Computed values

## La8Te4SeS3 (R-3m)
r2SCAN+rVV10 results
tellurium 5p band centre (filled states only, Fermi level at zero): -3.72 eV
4p-projected electron count per Se site in the occupied bands: 4.4
selenium 4p band centre (filled states only, Fermi level at zero): -4.58 eV
3p-projected electron count per S site in the occupied bands: 4.4
sulfur 3p band centre (filled states only, Fermi level at zero): -4.80 eV

## BiAm₂ (I4/mmm, #139)
r2SCAN+rVV10 results
bismuth 6p band centre (filled states only, Fermi level at zero): -2.38 eV

## Y₄GeSe₃ (I4/mmm, #139)
DFT-r2SCAN results
selenium 4p band centre (filled states only, Fermi level at zero): -5.02 eV

## La4AsS3 (Pm-3m)
r2SCAN+rVV10 results
arsenic 4p band centre (filled states only, Fermi level at zero): -2.82 eV
3p-projected electron count per S site in the occupied bands: 4.5
sulfur 3p band centre (filled states only, Fermi level at zero): -4.55 eV

## Tl3Cu2SnBr9 (P-3m1)
r2SCAN+rVV10 results
tin 5s band centre (filled states only, Fermi level at zero): -6.97 eV
5p-projected electron count per Sn site in the occupied bands: 1.8
4p-projected electron count per Br site in the occupied bands: 5.4
bromine 4p band centre (filled states only, Fermi level at zero): -2.94 eV

## TaMoSe2S2 (P-6m2)
r2SCAN+rVV10 results
sulfur 3p band centre (filled states only, Fermi level at zero): -3.37 eV

## CuLuFrS₃ (Cmcm, #63)
r2SCAN+rVV10 results
sulfur 3p band centre (filled states only, Fermi level at zero): -2.35 eV

## luzonite (Cu₃AsS₄)
DFT-r2SCAN results
sulfur 3p band centre (filled states only, Fermi level at zero): -4.55 eV

## Cr₂AlAg₂S₆ (C2/m, #12)
DFT-r2SCAN results
sulfur 3p band centre (filled states only, Fermi level at zero): -2.97 eV

## BiLa₄Sb₂Te (P2/m, #10)
r2SCAN+rVV10 results
bismuth 6p band centre (filled states only, Fermi level at zero): -2.14 eV
5s-projected electron count per Sb site in the occupied bands: 1.5
antimony 5s band centre (filled states only, Fermi level at zero): -9.15 eV
5p-projected electron count per Sb site in the occupied bands: 3.7
antimony 5p band centre (filled states only, Fermi level at zero): -2.33 eV
5s-projected electron count per Te site in the occupied bands: 1.6

## Bi₃In₃Ba (R-3, #148)
r2SCAN+rVV10 results
bismuth 6s band centre (filled states only, Fermi level at zero): -10.92 eV
6p-projected electron count per Bi site in the occupied bands: 3.5
bismuth 6p band centre (filled states only, Fermi level at zero): -2.59 eV

## Sn₃SeS₃ (Cmcm, #63)
r2SCAN+rVV10 results
sulfur 3p band centre (filled states only, Fermi level at zero): -3.75 eV

## La₄As₃Se (I4/mmm, #139)
r2SCAN+rVV10 results
arsenic 4p band centre (filled states only, Fermi level at zero): -2.38 eV
4p-projected electron count per Se site in the occupied bands: 4.5
selenium 4p band centre (filled states only, Fermi level at zero): -4.08 eV

## Ta₂SnTe₄ (P2₁/c, #14)
r2SCAN+rVV10 results
tellurium 5s band centre (filled states only, Fermi level at zero): -11.84 eV
5p-projected electron count per Te site in the occupied bands: 4.2
tellurium 5p band centre (filled states only, Fermi level at zero): -3.56 eV

## SnY₆Sb₅ (C2/m, #12)
r2SCAN+rVV10 results
antimony 5s band centre (filled states only, Fermi level at zero): -8.80 eV
5p-projected electron count per Sb site in the occupied bands: 3.9
antimony 5p band centre (filled states only, Fermi level at zero): -1.94 eV

## Ni₆EuS₈ (R-3, #148)
DFT-r2SCAN results
sulfur 3p band centre (filled states only, Fermi level at zero): -4.44 eV

## GaCu₃S₄ (I-42m, #121)
DFT-r2SCAN results
sulfur 3p band centre (filled states only, Fermi level at zero): -3.67 eV

## Ca2InBi4 (I4/mmm)
r2SCAN+rVV10 results
bismuth 6p band centre (filled states only, Fermi level at zero): -2.43 eV

## SnCa₂Sb₄ (P-4m2, #115)
r2SCAN+rVV10 results
antimony 5p band centre (filled states only, Fermi level at zero): -2.48 eV

## MnLa₂C₂ (C2/m, #12)
DFT-r2SCAN results
carbon 2p band centre (filled states only, Fermi level at zero): -2.65 eV

## ordered YTe₀.₅Se₀.₃₇₅S₀.₁₂₅ (R-3m, #166)
r2SCAN+rVV10 results
selenium 4p band centre (filled states only, Fermi level at zero): -5.42 eV
3p-projected electron count per S site in the occupied bands: 4.5
sulfur 3p band centre (filled states only, Fermi level at zero): -5.78 eV

## Pu₂NaCs₃I₉ (C2/m, #12)
r2SCAN+U results
iodine 5p band centre (filled states only, Fermi level at zero): -3.47 eV

## La3Ni4As4 (Immm)
DFT-r2SCAN results
arsenic 4s band centre (filled states only, Fermi level at zero): -11.53 eV
4p-projected electron count per As site in the occupied bands: 3.7
arsenic 4p band centre (filled states only, Fermi level at zero): -3.82 eV

## LuTe3 (Cmcm)
r2SCAN+rVV10 results
tellurium 5p band centre (filled states only, Fermi level at zero): -2.94 eV

## Y₄As₃Te (Pmmm, #47)
r2SCAN+rVV10 results
tellurium 5s band centre (filled states only, Fermi level at zero): -12.75 eV
5p-projected electron count per Te site in the occupied bands: 4.5
tellurium 5p band centre (filled states only, Fermi level at zero): -4.39 eV

## La₅BaSe₈ (I-4, #82)
r2SCAN+rVV10 results
selenium 4p band centre (filled states only, Fermi level at zero): -4.19 eV

## Au₂EuSrSb₂ (P-3m1, #164)
r2SCAN+rVV10 results
antimony 5s band centre (filled states only, Fermi level at zero): -10.14 eV
5p-projected electron count per Sb site in the occupied bands: 4.1
antimony 5p band centre (filled states only, Fermi level at zero): -3.22 eV

## Ce₂CaRb₃Se₆ (C2/m, #12)
r2SCAN+rVV10 results
selenium 4p band centre (filled states only, Fermi level at zero): -1.97 eV

## Ba2In2Bi2As (C2/m)
r2SCAN+rVV10 results
bismuth 6s band centre (filled states only, Fermi level at zero): -10.69 eV
6p-projected electron count per Bi site in the occupied bands: 3.7
bismuth 6p band centre (filled states only, Fermi level at zero): -2.12 eV
4s-projected electron count per As site in the occupied bands: 1.6
arsenic 4s band centre (filled states only, Fermi level at zero): -10.37 eV
4p-projected electron count per As site in the occupied bands: 4.4

## RbNiUTe3 (P21/m)
r2SCAN+rVV10 results
uranium 5f band centre (filled states only, Fermi level at zero): -0.71 eV
5s-projected electron count per Te site in the occupied bands: 1.7
tellurium 5s band centre (filled states only, Fermi level at zero): -10.97 eV
5p-projected electron count per Te site in the occupied bands: 4.5
tellurium 5p band centre (filled states only, Fermi level at zero): -2.64 eV

## Na2UTe3 (C2/m)
r2SCAN+rVV10 results
tellurium 5p band centre (filled states only, Fermi level at zero): -2.14 eV

## LiCeSb2 (P4/nmm)
r2SCAN+rVV10 results
antimony 5p band centre (filled states only, Fermi level at zero): -2.24 eV